Computed values

Calculations on interstitial oxygen near the interface between amorphous HfO$_2$ and the underlying amorphous SiO$_2$ (in amorphous HfO$_2$, 2.1 Å from interface 2, coordinated by 1 Hf and 1 Si in charge state 0 and by 2 Hf and 1 Si in charge state -2) with hybrid DFT (HSE06) (remark: one site in one model; a metastable level; its depth differs with its charge; this method missed its lab check) yield a -1/-2 trap level above the valence band edge of amorphous HfO$_2$ of 1.63 eV, a thermodynamic transition level (-1/-2), energy below the conduction band minimum of amorphous HfO$_2$ of 3.92 eV, a -1/-2 trap level above the valence band edge of amorphous SiO$_2$ of 2.11 eV and a thermodynamic transition level (-1/-2), energy below the conduction band minimum of amorphous SiO$_2$ of 5.37 eV.